AlN (aluminum nitride), Pd atom occupying an Al lattice site, charge -1, spin 1, about Cs symmetry, nucleus: N with 4 Al at 1.90 to 1.91 Å, 3.04 Å from the atom with the most spin by PBEsol on HSE06 geometries → isotropic part of the nitrogen-14 hyperfine tensor 4.80 MHz, ¹⁴N anisotropic hyperfine constant b (A∥ = a + 2b) 0.86 MHz, ¹⁴N NQCC 0.16 MHz, net unpaired spin inside the atomic Voronoi polyhedron 0.038 electrons
h-boron nitride, Al atom occupying a B lattice site adjacent to a vacancy on the N sublattice, at the measured lattice, charge 0, spin 1/2, about C2 symmetry, nucleus: N with 3 B at 1.43 to 1.47 Å, 1.43 Å from the atom with the most spin, mean of 2 alike by HSE → isotropic part of the nitrogen-14 hyperfine tensor 15.8 MHz, ¹⁴N anisotropic hyperfine constant b (A∥ = a + 2b) 2.30 MHz, ¹⁴N NQCC -0.27 MHz, asymmetry parameter of the electric-field-gradient (EFG) tensor 0.21, net unpaired spin inside the atomic Voronoi polyhedron 0.030 electrons, net s-electron spin within the atom's projector augmented-wave sphere 0.005 electrons
wurtzite GaN (P63mc), In on Ga's site next to Zn on Ga's site, charge 0, spin 1/2, about Cs symmetry, nucleus: N with 2 Ga at 1.91 Å, 1 Zn at 1.98 Å and 1 In at 2.12 Å, 3.16 Å from the atom with the most spin by HSE → isotropic part of the nitrogen-14 hyperfine tensor 8.28 MHz, ¹⁴N anisotropic hyperfine constant b (A∥ = a + 2b) 7.74 MHz, ¹⁴N NQCC 1.15 MHz, asymmetry parameter of the electric-field-gradient (EFG) tensor 0.39, net unpaired spin inside the atomic Voronoi polyhedron 0.151 electrons, net s-electron spin within the atom's projector augmented-wave sphere 0.005 electrons
beta-Si3N4 (P63/m), Ag on Si's site, charge -1, spin 1, about Cs symmetry, nucleus: N with 2 Si at 1.67 to 1.68 Å and 1 Ag at 2.08 Å, 2.08 Å from the atom with the most spin by DD-PBE0 on HSE06 geometries → isotropic part of the nitrogen-14 hyperfine tensor 22.3 MHz, ¹⁴N anisotropic hyperfine constant b (A∥ = a + 2b) 10.2 MHz, net unpaired spin inside the atomic Voronoi polyhedron 0.399 electrons